Calculated properties

compound & symmetry & system & theory & remark & defect formation energy E$_{form}$ of a closely spaced antisite pair [eV] \\
\hline
LaY3O6 & Ia-3 & La and Y on each other's sites, charge: 0 & r2SCAN & - & -0.14 \\
orthorhombic TiSn$_{7}$O$_{16}$ & Immm, orthorhombic & pair of Sn_Ti and Ti_Sn antisite defects, charge: 0 & r2SCAN & - & -0.05 \\
rhombohedral Ba$_{3}$Mo$_{2}$O$_{9}$ & R$\bar{3}$c, rhombohedral & pair of Ba_Mo and Mo_Ba antisite defects, charge: 0 & r2SCAN & ends as another defect, in which an exchanged atom lies far from the site that it was given & 5.85 \\
La3Mg2Au3Tl & Amm2 & Mg and Tl on each other's sites, charge: 0 & r2SCAN & - & 0.25 \\